Computed values

At the HISS level, the Cu vacancy (VCu) in cuprite Cu₂O (spin magnetic moments of 1 and 0 μB in charge states 0 and -1, respectively, metastable in charge state 0) (remark: such values missed their lab check) shows a FWHM at 0 K of the luminescence from electron capture by a centre of charge 0 of 0.14 eV and a luminescence band width at 0 K for capture of a hole by the defect with charge -1 of 0.13 eV. At the binary-encounter-Bethe (BEB) theory on G0W0 levels//ωB97X-D3(BJ) level, gaseous GeEt3 (name: triethylgermanium) (remark: not checked against measurements) shows a kiz (Maxwellian, Te = 2 eV) of 9.3e-16 m³/s, a kiz (Maxwellian, Te = 3 eV) of 6e-15 m³/s, a kiz (Maxwellian, Te = 5 eV) of 3.5e-14 m³/s and a kiz (Maxwellian, Te = 10 eV) of 1.7e-13 m³/s. At the DFT-r2SCAN level, a regular O atom near the interface of SiO2 on Si0.75Ge0.25(001) strained to Si (0.5 Å into the amorphous SiO2 from interface 1, total charge +1, reaction: H in a bond of the channel → H on the interface's O) (remark: one path at one site in one model; the reactants have a lower arrangement; only H's modes are counted; not checked against measurements) shows a zero-point energy of the transition state minus that of the reactant state, with hydrogen of -0.072 eV, a zero-point correction to the forward migration or reaction barrier for ²H of -0.051 eV, a change in reverse barrier height due to zero-point energy, H case of -0.179 eV, a zero-point energy correction to the reverse barrier for deuterium of -0.126 eV, a ΔZPE of reaction for H of 0.107 eV and a ΔE_ZPE (reaction, D) of 0.076 eV. At the DD-RSH-CAM level, substitutional Ag on the Mg site (AgMg) in ordered Mg₀.₅Zn₀.₅Se [P4̄m2, #115] (chemically ordered alloy) (remark: a lower state may be missing; this method missed its lab check on levels) shows a zero-phonon transition energy for electron capture by the q = 0 defect of 2.73 eV, a Franck–Condon shift for electron capture at charge 0 of 0.29 eV, an average phonon energy for electron capture in charge state 0 of 28 meV, a lower bound on the electron–phonon coupling strength (Huang–Rhys S) for electron capture at defect charge 0 of 10.4, a classical activation energy for non-radiative electron capture by a centre of charge 0 of 5.08 eV and an emission peak energy for radiative electron capture in charge state 0 of 2.44 eV. At the ωB97M-V/C-PCM//B3LYP-D4 level, the AcOH-assisted H₂O cleavage of the Si-N bond of Si(NHSiH₃)₂(OH)-NHSiH₃ in water (Si₃N₄ cluster model) (extra explicit waters: 3, etchant: 1 M, mechanism: associative) (remark: this method missed its lab check; the change with temperature is unreliable; ωB97M-V's Si-N barriers are far below those from measured etch rates) shows a base-10 logarithm of the per-bond Eyring rate in s⁻¹ at 80 °C and an etchant concentration of 1 mol L⁻¹ of 0.8. At the B3LYP-D4/C-PCM with no outer waters level, aqueous [Au(C2H4NO2)2]⁺ (square planar, singlet, ligand bound by 2 amine N and 2 carboxyl O; ligand, in any protonation state: glycinate) shows an Au–O(carboxyl) distance of 1.996 Å and an Au–N(amine) distance of 2.053 Å. At the DFT-HSE06 level, the N-Sc pair (NO–ScHf) in ordered Hf₀.₅Zr₀.₅O₂ [Pc, #7] (polar orthorhombic phase, Hf and Zr in alternate (001) planes, charge +3, spin 1/2, on the O site with 2 Hf and 1 Zr at a mean 2.11 Å, about C1 symmetry, nucleus: Hf with 6 O at 2.05 to 2.23 Å and 1 N at 2.30 Å, 2.3 Å from the atom with the most spin) (remark: the isotropic part lacks core polarization) shows a ¹⁷⁷Hf HFC principal value Aii (lowest in magnitude) of -6.91 MHz, a principal component of A(¹⁷⁷Hf) with the second-largest magnitude of -8.75 MHz and a hafnium-177 hyperfine interaction tensor eigenvalue farthest from zero of -9.81 MHz. At the DFT-r2SCAN level, an O atom (bonded to 3 In; 2.63 Å from the defect) at interstitial H (charge -1; as H on metal; nearest metals In at 1.9 Å, In at 2.0 Å, In at 2.7 Å, In at 2.9 Å and In at 3.5 Å) in a-InGaZnO (In:Ga:Zn = 4:1:1) (remark: not checked against measurements; a learned potential made the glass; usually not the lowest form at this charge; without the cell's charged background, about 0.2 eV higher per unit of positive charge; with the core hole its sign may differ) shows an O 1s binding energy shift in the initial-state approximation, relative to the O mean in the pristine film of -0.31 eV and a ΔEB(O 1s, initial state) with respect to the same site in the defect-free cell of 0.04 eV. At the DFT-HSE06 level, Mn on Ga's site next to interstitial N in wurtzite GaN [P63mc] (charge -1, spin 2, about Cs symmetry, nucleus: N with 1 N at 1.41 Å, 2 Ga at 1.85 to 2.02 Å and 1 Mn at 1.92 Å, part of the defect, 1.92 Å from the atom with the most spin, mean of 2 alike) shows a ¹⁴N A-tensor eigenvalue of smallest magnitude of 0.95 MHz, a ¹⁴N principal hyperfine coupling constant (middle by magnitude) of 1.05 MHz, a ¹⁴N hyperfine A-tensor eigenvalue with the largest absolute value of -5.27 MHz and a core-polarization contribution to the ¹⁴N isotropic hyperfine coupling constant of 2.00 MHz. At the rev-vdW-DF2 level, CH₃OH* → CH₂OH* + H* on Ru(101̄5) with 1.2 nm⁻² of preadsorbed 1,3-cyclohexadiene (1.69 nm² cell, chd: 1,3-cyclohexadiene) shows a carbon-hydrogen distance in the activated complex (bond being broken) of 1.45 Å, a magnitude of the imaginary vibrational wavenumber at the saddle point, slab kept rigid of 859 cm^-1, a Bader charge on the adsorbate in the transition state (net) of -0.14 e and a ZPE correction to the forward barrier of -0.17 eV. According to r2SCAN+rVV10 on rev-vdW-DF2 geometries, an ordered monolayer of the carboxylic acid C13H26O2 (R-COOH → RCOO* + H*, R = dodecyl, H* on a surface anion) on bare m-ZrO₂(001) surface (coverage 3.73 molecules nm⁻², 1 per surface cell) (remark: this kind of calculation missed its lab check; such changes were mostly too negative; the surface may rebuild to a lower form; includes a rearrangement of the surface) has a coating-induced vacuum level shift without band bending of -1.51 eV. According to RPBE-D3//r2SCAN+rVV10, CH₄ on the hydroxylated MgO(111) surface (bridging OH, 13.1 per nm²) (molecular adsorbate, areal density 1.09 nm⁻²) (remark: not checked against measurements) has a ΔE_ads (negative means binding) of -0.18 eV. According to PBEsol on rescaled r2SCAN geometries, a suspended (112̄0)-oriented film, 0.64 nm in thickness, of Al₃Ir [P6₃/mmc, #194] (3 atomic layers thick, [11̄00] transport direction, T = 300 K) (remark: not checked against measurements) has a ballistic conductance per unit width for a Fermi level shift of -0.2 eV of 3.80 G₀/nm, a ballistic conductance per unit width for a Fermi level shift of -0.1 eV of 4.47 G₀/nm, a ballistic conductance per unit width for a Fermi level shift of +0.1 eV of 4.18 G₀/nm and a ballistic conductance per unit width for a Fermi level shift of +0.2 eV of 3.86 G₀/nm. According to HSE06 on r2SCAN geometries, an O atom (bonded to 2 In and 2 Ga at 1.89 to 2.30 Å) in non-crystalline In-Ga oxide of metal composition In:Ga = 1:1 (pristine structure from quench run 6) (remark: such values missed their lab check; a learned potential made the glass) has an electric quadrupole coupling constant C_Q of the O-17 nucleus of -3.46 MHz. According to rev-vdW-DF2, the reaction AlH2* → AlH* + H* on Al-terminated D023-ZrAl3(110) (remark: this method puts whole depositions too far uphill) has a ΔE_rxn (species adsorbed separately) of 0.02 eV. According to HSE06 on r2SCAN+rVV10 geometries, wz-GaN:Li,Ta with 8.33% Li and 8.33% Ta as percentages of all cation sites (0 GPa, one Ga₄₀Li₄Ta₄N₄₈ quasirandom supercell, lowest of the unconstrained ferroelectric switching paths found, 48 formula units) has a calculated electronic band gap (at the transition state) of 2.26 eV. According to r2SCAN+rVV10, the reaction GeH3SiH3(g) + H* → SiH3* + GeH4(g) (exchange with a surface group; the molecule's Si atom gives one of its own H atoms to the leaving group, and takes the surface's) at a surface Si atom on H-terminated Si(111) (in-plane supercell area of 1.15 nm²) (remark: its k-points omit Γ, so the gap may be too wide) has an E_HOMO − E_vac of the slab before the reaction step of -5.00 eV, a vacuum-referenced LUMO level of the slab prior to the reaction of -3.74 eV and a vacuum-aligned highest occupied eigenvalue of the slab in the final state without any gas-phase product of -5.00 eV. At the transition-state theory with Eckart tunneling on ωB97M-V//ωB97X-D3(BJ) level, the protonolysis reaction SiHI₂N(CH₃)₂(g) + HI(g) → SiI₃N(CH₃)₂(g) + H₂(g) (remark: this method missed its lab check on rates) shows a log10(k∞/k_coll) at 100 °C of -25.7, a log10(k∞/k_coll) at 200 °C of -21.2, a log10(k∞/k_coll) at 300 °C of -18.3 and a log10(k∞/k_coll) at 400 °C of -16.2. According to harmonic transition-state theory on rev-vdW-DF2, the elementary step NiCl₂* → NiCl* + Cl* on the Cl-precovered (8.7 per nm²) Si-terminated NiSi₂(111) surface (in-plane cell area 1.15 nm²) (remark: this method missed its lab check on clean surfaces' barriers; the saddle has no imaginary mode on a rigid slab; the surface itself rearranges; any barrier to entering the layer is left out) has a log10 of the reactive sticking coefficient at 300 °C, neglecting site blocking by the layer of -2.3. According to DD-r2SCAN, F on O's site next to Si on Hf's site in HfSiO4 [I41/amd] (in its lowest form at each charge) (remark: not checked against measurements) has a relaxation volume of the defect with charge -1, electron chemical potential at the VBM of 8.6 Å3, a V_rel (q = -1, EF = CBM) of 4.7 Å3, a gradient of formation energy against tensile biaxial strain, (001) plane, charge -1, p-type limit (EF at VBM) of -147 meV/%, a rate of change of the formation energy with uniaxial-stress tensile strain along [100], q = -1, Fermi energy at the valence band edge, lowest value over orientations of -74 meV/% and a maximum strain derivative of the defect formation energy over orientations, uniaxial tension along [100], charge state -1, Fermi level at the VBM of -64 meV/%. At the harmonic transition-state theory on rev-vdW-DF2 level, scission of surface-bound CH₃C(C)O into surface-bound CH₃CO and a carbon adatom on Pt(111) (remark: this method missed its lab check on barriers) shows a base-10 logarithm of the forward reaction rate constant in s⁻¹ at 200 °C of 2.1, a base-10 logarithm of the forward reaction rate constant in s⁻¹ at 300 °C of 4.0, a base-10 logarithm of the forward reaction rate constant in s⁻¹ at 400 °C of 5.3 and a log10 of the reverse rate constant in s⁻¹ at 300 °C, per site at unit coverages of 4.4. According to ωB97M-V/C-PCM//B3LYP-D4, the cleavage of the Si-N bond in Si(OH)F₂-NHSiH₃ (Si3N4 cluster model) by aqueous HF in the presence of H₃PO₄ (3 additional explicit water molecules, 1 M preassociated etchant, associative pathway) (remark: this method missed its lab check; ωB97M-V's Si-N barriers are far below those from measured etch rates) has a free energy of activation ΔG_act (25 °C, max. rise from reactants or any prior minimum) of 51.2 kJ/mol and a log₁₀(k_TST/s⁻¹) per bond (25 °C, [preassociated etchant] = 1 M) of 3.8. According to r2SCAN ΔSCF on r2SCAN+rVV10 geometries, a surface As atom (bonded to In, and to 2 O of the adsorbate; 0.5 Å above the adsorbate-free surface's top heavy atom) beside reacted O3 (split into O2 (on As and Ga) and O (on As and Ga)) on pristine In₀.₅Ga₀.₅As (110) facet (surface coverage 0.69 nm⁻²) (remark: its lab check passed, but had no case like this; the alloy is an ordered stand-in; its calibration, in a metal, may not carry over; other products may be lower) has an As 3d5/2 binding energy (referenced to the vacuum level of the adsorbate-free surface, calibrated to one measured line) of 47.43 eV. According to DFT-HSE06, silicon on the hafnium site near the interface of a-HfO₂ on a-In₃GaZn₂O₈ (layer: amorphous HfO₂, distance from interface 1: 1.5 Å, bonded atoms: 6 O) (remark: one site in one model; shallow levels aren't counted) has a most stable charge state over the full EF range of the a-In₃GaZn₂O₈ bandgap of 0.00 e.